Computed values

| Formula | Symmetry | Theory | Paramagnet's gap by DMFT [eV] |
|---|---|---|---|
| TiMo3N4 | Pm-3m | PBEsol+DMFT at 600 K, paramagnetic | 0.0 |